{"compound": "gas-phase dissociative electron attachment e⁻ + GeCl3(NMe2) → GeCl2(NMe2) + Cl⁻", "method": "PBE0-D3(BJ)//ωB97X-D3(BJ)", "remark": "not checked against measurements", "minimum energy thermochemically required for the reaction at 0 K [eV]": 0.16}
{"compound": "gas-phase ion-pair formation e⁻ + SiF(OMe)3 → SiF(OMe)2⁺ + OCH3⁻ + e⁻", "method": "r2SCAN-D4//ωB97X-D3(BJ)", "remark": "not checked against measurements", "minimum energy thermochemically required for the reaction at 0 K [eV]": 10.61}
{"compound": "gas-phase ion-pair formation e⁻ + SiMe2(nBu) → SiMe2⁻ + nBu⁺ (rearranged) + e⁻", "method": "CCSD(T)//ωB97X-D3(BJ)", "remark": "not checked against measurements", "minimum energy thermochemically required for the reaction at 0 K [eV]": 9.21}
{"compound": "the gas-phase dissociative ionization e⁻ + CFI3 → CI3 + F⁺ + 2 e⁻", "method": "PBE0-D3(BJ)//ωB97X-D3(BJ)", "minimum energy thermochemically required for the reaction at 0 K [eV]": 21.51}
{"compound": "the gas-phase dissociative ionization e⁻ + Cu(acac)(NCMe) → Cu(NCMe)⁺ + acac + 2 e⁻", "system": "NCMe: acetonitrile, acac: acetylacetonato", "method": "PBE0-D3(BJ)//ωB97X-D3(BJ)", "remark": "not checked against measurements", "minimum energy thermochemically required for the reaction at 0 K [eV]": 9.66}
{"compound": "gas-phase dissociative ionization e⁻ + SiMe3(O2CH) → SiMe3⁺ + O2CH + 2 e⁻", "method": "PBE0-D3(BJ)//ωB97X-D3(BJ)", "remark": "not checked against measurements", "minimum energy thermochemically required for the reaction at 0 K [eV]": 11.33}
{"compound": "gas-phase ion-pair dissociation e⁻ + SiFClI → SiFCl⁺ + I⁻ + e⁻", "method": "r2SCAN-D4//ωB97X-D3(BJ)", "remark": "not checked against measurements", "minimum energy thermochemically required for the reaction at 0 K [eV]": 8.44}
{"compound": "gas-phase ion-pair dissociation e⁻ + Ru(O)H → RuH⁺ + O⁻ + e⁻", "method": "r2SCAN-D4//ωB97X-D3(BJ)", "remark": "not checked against measurements; a ground state's spin is unsure", "minimum energy thermochemically required for the reaction at 0 K [eV]": 12.19}
{"compound": "the gas-phase dissociative ionization e⁻ + Pt(CO)2(OH2) → Pt(CO)2⁺ + H2O + 2 e⁻", "method": "PBE0-D3(BJ)//ωB97X-D3(BJ)", "remark": "not checked against measurements", "minimum energy thermochemically required for the reaction at 0 K [eV]": 9.14}
{"compound": "gas-phase dissociative electron attachment e⁻ + VMe4 → VMe3⁻ + CH3", "method": "B2GP-PLYP-D3(BJ)//ωB97X-D3(BJ)", "remark": "not checked against measurements", "minimum energy thermochemically required for the reaction at 0 K [eV]": 1.31}
{"compound": "gas-phase dissociative electron attachment e⁻ + n-C5H12 → CH3CH2CHCH2CH3⁻ + H", "system": "parent molecule: pentane", "method": "CCSD(T)//ωB97X-D3(BJ)", "remark": "not checked against measurements", "minimum energy thermochemically required for the reaction at 0 K [eV]": 4.19}
{"compound": "ZnI⁺ + H + 2e⁻ channel in electron ionization of gaseous ZnHI", "method": "B2GP-PLYP-D3(BJ)//ωB97X-D3(BJ)", "remark": "not checked against measurements", "minimum energy thermochemically required for the reaction at 0 K [eV]": 11.40}